GGA-PBE run on BaMnVF6 (F-43m) finished: volumetric mass density = 4.11 g cm⁻³, energy of cohesion = 4.87 eV atom⁻¹
r²SCAN run on tetragonal Ce2In5Bi (No. 139) finished: volumetric mass density = 8.19 g cm⁻³, energy above the convex hull of competing phases = 10 meV/atom, energy of cohesion = 3.33 eV atom⁻¹, electronic density of states at the Fermi level N(EF) = 0.71 per eV per atom
PBE+U run on monoclinic VP2O7 (No. 14) finished: volumetric mass density = 3.40 g cm⁻³
r²SCAN run on cubic NaCl3 (No. 223) finished: volumetric mass density = 2.64 g cm⁻³, energy above the convex hull of competing phases = 328 meV/atom, energy of cohesion = 2.02 eV atom⁻¹, electronic density of states at the Fermi level N(EF) = 0.31 per eV per atom
r2SCAN+U run on orthorhombic CrSi2O5 (No. 74) finished: volumetric mass density = 2.79 g cm⁻³, energy above the convex hull of competing phases = 58 meV/atom
GGA-PBE run on orthorhombic ZrIr (No. 63) finished: volumetric mass density = 12.72 g cm⁻³, energy above the convex hull of competing phases = -116 meV/atom, energy of cohesion = 7.65 eV atom⁻¹, electronic density of states at the Fermi level N(EF) = 0.36 per eV per atom
r²SCAN run on LiGdSe2 (R-3m) finished: volumetric mass density = 5.64 g cm⁻³, energy above the convex hull of competing phases = -45 meV/atom, energy of cohesion = 4.58 eV atom⁻¹
r²SCAN run on monoclinic Na2LiVO4 (No. 7) finished: volumetric mass density = 2.68 g cm⁻³, energy above the convex hull of competing phases = -2 meV/atom, energy of cohesion = 4.89 eV atom⁻¹